Calculated properties

| crystal | space group | system | functional | remark | result |
|---|---|---|---|---|---|
| Mg5Zn4(100) | I4/mmm, tetragonal | thickness t = 8.7 Å | HSE06 hybrid DFT | doubtful | DOS near EF (about ±0.2 eV) 0.406 states/eV per atom |
| HfTaSe2Te2 | Cm, monoclinic | 2D slab, 3-layer-thick film | rVV10 | - | DOS near EF (about ±0.2 eV) 0.506 states/eV per atom |
| Sc2Ti2CBi2 | - | (001) film, about 15 Å thick (on the ordered crystal's own axes), with La for the outermost Sc | GGA-PBEsol | - | DOS near EF (about ±0.2 eV) 0.740 states/eV per atom |
| Hf4ZrC2N3(110) | C2/m, monoclinic | thickness t = 9.1 Å | r2SCAN+rVV10+SOC | - | DOS near EF (about ±0.2 eV) 0.320 states/eV per atom |
| CaIr2In7 | I4/mmm | (100) surface, 6.8 Å film | r2SCAN meta-GGA | doubtful | DOS near EF (about ±0.2 eV) 0.617 states/eV per atom |
| MgZrNi2(010) | Amm2, orthorhombic | thickness t = 6.7 Å | DFT-LDA | - | DOS near EF (about ±0.2 eV) 0.930 states/eV per atom |
| ScNiP | Pnma | (010) surface, 7.4 Å film | AM05 | - | DOS near EF (about ±0.2 eV) 0.486 states/eV per atom |
| Y2CoAl | P4/mmm, tetragonal | - | OFR2 | - | DOS near EF (about ±0.2 eV) 0.508 states/eV per atom; Fermi velocity averaged over the Fermi surface 3.919 10⁵ m/s; electron spin polarization in an energy window around EF 4.95 %; maximum local spin moment 1.337 μB |
| FePt3Cu2 | Cmmm | (010) surface, 11.7 Å film | GGA-PBEsol | - | DOS near EF (about ±0.2 eV) 0.651 states/eV per atom; electron spin polarization in an energy window around EF -33.68 %; maximum local spin moment 3.303 μB |
| NiTeS2(11-20) | R-3m, rhombohedral | thickness t = 3.4 Å | HSE06 hybrid DFT | - | DOS near EF (about ±0.2 eV) 0.522 states/eV per atom |
| Ru6Pt | C2/m | (100) surface, 13.3 Å film | vdW-DF3-opt2 | - | DOS near EF (about ±0.2 eV) 1.209 states/eV per atom |
| NiAgCu4(11-20) | P-3m1, trigonal | thickness t = 7.8 Å | r2SCAN meta-GGA | - | DOS near EF (about ±0.2 eV) 0.444 states/eV per atom; electron spin polarization in an energy window around EF -18.03 % |
| Zr3SiO(100) | Cmcm, orthorhombic | thickness t = 3.5 Å | r2SCAN+SOC | - | DOS near EF (about ±0.2 eV) 0.494 states/eV per atom |
| Hf4NbN4(001) | I4/m, tetragonal | thickness t = 6.8 Å | HSE06 hybrid DFT | - | DOS near EF (about ±0.2 eV) 0.356 states/eV per atom |
| Pt2Pd8Bi(100) | C2/m, monoclinic | thickness t = 6.9 Å | HSE06 hybrid DFT | - | DOS near EF (about ±0.2 eV) 0.592 states/eV per atom |
| Pd5AgZn4(101) | P4/mmm, tetragonal | thickness t = 11.4 Å | r2SCAN meta-GGA | - | DOS near EF (about ±0.2 eV) 0.285 states/eV per atom |
| TaV2(10-10) | P6_3/mmc, hexagonal | thickness t = 4.4 Å | r2SCAN meta-GGA | - | DOS near EF (about ±0.2 eV) 1.428 states/eV per atom |
| Ag5Se(10-10) | P-62m, hexagonal | thickness t = 8.7 Å | HSE06 hybrid DFT | doubtful | DOS near EF (about ±0.2 eV) 0.199 states/eV per atom |
| Sc5PdNi4 | P4/mmm | - | AM05 | - | DOS near EF (about ±0.2 eV) 0.680 states/eV per atom |
| Au3In4Sb2 | Immm | (010) surface, 7.0 Å film | r2SCAN+SOC | doubtful: the cell's symmetry or starting geometry may have kept it from a lower structure | DOS near EF (about ±0.2 eV) 0.392 states/eV per atom |
| LaHfAs2 | R-3m, rhombohedral | - | GGA-PBEsol | - | DOS near EF (about ±0.2 eV) 0.397 states/eV per atom; Fermi velocity averaged over the Fermi surface 6.144 10⁵ m/s |
| ZrTa2Ir2Ga2(10-11) | R-3m, rhombohedral | thickness t = 3.7 Å | r2SCAN meta-GGA | - | DOS near EF (about ±0.2 eV) 1.024 states/eV per atom |
| MgPd3Cu2(10-10) | P-3m1, trigonal | thickness t = 14.7 Å | HSE06 hybrid DFT | - | DOS near EF (about ±0.2 eV) 0.195 states/eV per atom |
| LaZr2Sn(001) | Cmcm, orthorhombic | thickness t = 6.6 Å | HISS | - | DOS near EF (about ±0.2 eV) 0.956 states/eV per atom |
| NbNiAl2 | I-4m2 | (100) surface, 7.5 Å film | MS1 | - | DOS near EF (about ±0.2 eV) 0.834 states/eV per atom |
| Pd2In(001) | Pnma, orthorhombic | thickness t = 12.4 Å | r2SCAN meta-GGA | - | DOS near EF (about ±0.2 eV) 0.338 states/eV per atom |
| HfAgZn | - | slab model of the (11-20) surface, ~9 Å thick, outermost Ag replaced by In | HSE06 hybrid DFT | - | DOS near EF (about ±0.2 eV) 0.415 states/eV per atom |
| YHfPt4Ga2(11-20) | P-6m2, hexagonal | thickness t = 8.6 Å | GGA-PBEsol | - | DOS near EF (about ±0.2 eV) 0.588 states/eV per atom |
| TiAuAl | - | (11-20) film, about 9 Å thick, with Ga for the outermost Al | r2SCAN meta-GGA | - | DOS near EF (about ±0.2 eV) 0.923 states/eV per atom |
| HoNiBi | F-43m | (110) surface, 4.5 Å film | PBEsol+U | - | DOS near EF (about ±0.2 eV) 0.260 states/eV per atom; electron spin polarization in an energy window around EF 33.26 %; maximum local spin moment 3.988 μB |
| AuCu2 | I41/amd | (001) surface, 17.2 Å film | GGA-PBEsol | doubtful | DOS near EF (about ±0.2 eV) 0.371 states/eV per atom |
| HfRhNiSn(110) | F-43m, cubic | thickness t = 6.7 Å | OFR2 | - | DOS near EF (about ±0.2 eV) 0.654 states/eV per atom |